Al6HfRu3Ti2 [Imm2, no. 44]
functional: MS2
remark: doubtful: it includes the strain energy of another functional's geometry
heat of formation: -0.53 eV atom⁻¹

ClCoO6Sr [P312, no. 149]
functional: DFT-r2SCAN
heat of formation: -0.86 eV atom⁻¹

CdCl6Cs2Sn [Fm-3m, no. 225]
functional: BEEF-vdW
heat of formation: -1.64 eV atom⁻¹

AsBa2Br2SbSr2 [P2/m, no. 10]
functional: DFT-r2SCAN
heat of formation: -1.83 eV atom⁻¹

Al2AsB3P4 [R3m, no. 160]
functional: optB88-vdW
remark: doubtful: it includes the strain energy of another functional's geometry
heat of formation: -0.24 eV atom⁻¹

As4HfZr2 [I-42d, no. 122]
functional: PET-OMAD-S (machine-learned potential)
heat of formation: -0.94 eV atom⁻¹

HfNbO4 [I41md, no. 109]
functional: DFT-PBEsol
remark: doubtful: two programs disagree under PBEsol
heat of formation: -2.99 eV atom⁻¹

Au3Ta [Pmmn, no. 59]
functional: DFT-HSE06
heat of formation: 0.00 eV atom⁻¹

As2LaO8Sb [I-4, no. 82]
functional: BEEF-vdW
heat of formation: -1.81 eV atom⁻¹

AgCu4Y [F-43m, no. 216]
functional: GAM
heat of formation: -0.13 eV atom⁻¹

MnSbTi [P4/nmm, no. 129]
functional: LAK
heat of formation: 0.01 eV atom⁻¹

NbO4Sb [Cmc21, no. 36]
functional: SevenNet-0 (machine-learned potential)
heat of formation: -2.05 eV atom⁻¹

Ag6In3Nb2Ta [Cmmm, no. 65]
functional: optB88-vdW
remark: doubtful: it includes the strain energy of another functional's geometry
heat of formation: 0.22 eV atom⁻¹

AlNbRhW [P4mm, no. 99]
functional: WC
remark: doubtful: it includes the strain energy of another functional's geometry
heat of formation: -0.26 eV atom⁻¹

Pb4S2SeTe [I-42m, no. 121]
functional: vdW-DF3-opt2
heat of formation: -0.30 eV atom⁻¹

AuSn [P21/m, no. 11]
functional: AM05
remark: doubtful: it includes the strain energy of another functional's geometry
heat of formation: -0.16 eV atom⁻¹
observed: AuSn (hexagonal, P63/mmc): formation enthalpy = -30.5 kJ/mol, or -0.158 eV/atom (298 K)